Calculated properties

We ran PET-MAD-S 1.6+D3(BJ) (machine-learned potential) on trigonal SnPt2S3Se3 (P3m1, no. 156) and found that its compression modulus is 50 GPa.
We ran DFT-PBEsol on hexagonal K4Na2PBi (P-6m2, no. 187) (with the lattice vectors of K4Na2AsBi) and found that its compression modulus is 14 GPa.
We ran HISS+SOC on cubic MgHf3N4 (Pm-3m, no. 221) and found that its compression modulus is 275 GPa.
We ran MACE-MPA-0 (machine-learned potential) on hexagonal Hf2CoAl3 (P6_3/mmc, no. 194) and found that its compression modulus is 132 GPa.
When trigonal BaMgAg2Ta2O8 (P-3, no. 147) is calculated with DFT-PBEsol, the compression modulus is 91 GPa.
We ran DFT-PBEsol on cubic Nb7Ge (Pm-3, no. 200) and found that its compression modulus is 184 GPa.
When triclinic C5H9Br4Hg2NO2 (P1, no. 1) is calculated with rVV10 (remark: doubtful: the cell isn't fully relaxed), the compression modulus is 14 GPa.
When cubic ZrCo3 (Pm-3m, no. 221) is calculated with EAM (force field), the compression modulus is 170 GPa.